{"compound": "bare Mo(110) slab", "system": "surface Mo atom (bonded to 10 Mo, and to 2 C of the adsorbate; 0.2 Å above the adsorbate-free surface's top heavy atom; one of 2 alike) beside intact adsorbed Cr(CO)6, coverage 0.89 × 10¹⁴ cm⁻²", "method": "RPBE ΔSCF on r2SCAN+rVV10 geometries", "remark": "its lab check passed, but had no case like this", "core-level Mo 3d5/2 binding energy (from the Fermi level, calibrated to one measured line) [eV]": 227.87, "core-level Mo 3d5/2 binding-energy shift (relative to the substrate's own line) [eV]": -0.03}